* CsKSbH (P3m1): DFT-HSE06 volume 40 Å³ per atom
* CaScZnGa (F-43m): DFT (LDA) formation energy -0.4 eV per atom
* SiGeCl4 (Pmn21), +3% biaxial strain in the (100) plane: r²SCAN+D3(BJ) volume 30 Å³ per atom
* ordered Sr$_{0.5}$Ca$_{0.5}$PbTe$_{0.5}$Se$_{0.5}$S (Pm): PET-OMat-S (machine-learned potential) shear modulus (Hill average) 24.01 GPa, Young's modulus (Hill average) 59.85 GPa, highest zone-centre vibration of the computed cell 204.6 cm⁻¹, energy of mixing from SrCaPb2TeS3 and SrCaPb2TeSe3 in the Pm structure -8.534 meV/atom, Poisson's ratio (Hill average) 0.246, longitudinal speed of sound in a polycrystal 3.544 km/s